Computed values

compound, space group, case, theory, remark, ⁷⁵As isotropic hyperfine coupling constant a_iso [MHz], "b(⁷⁵As) (anisotropic hf term, A∥ = a + 2b) [MHz]"
zinc blende GaAs, F-43m, "oxygen incorporated on the arsenic sublattice, charge 0, spin 1/2, about C3v symmetry, nucleus: As with 4 Ga at 2.45 to 2.51 Å, 4.57 Å from the atom with the most spin, mean of 6 alike", r²SCAN on HSE06 geometries, this charge is never the stable one; the isotropic part lacks core polarization; in a test radical the isotropic part was over 25% off the all-electron value, 3.46, 2.10
monoclinic HfO2, P21/c, "As on O's site, charge +2, spin 1/2, on the O site with 3 Hf at a mean 2.08 Å, about C1 symmetry, nucleus: As with 1 O at 1.91 Å and 3 Hf at 2.56 to 2.83 Å, part of the defect and with the most spin", r²SCAN on HSE06 geometries, this charge is never the stable one; the isotropic part lacks core polarization; in a test radical the isotropic part was over 25% off the all-electron value, 190, 210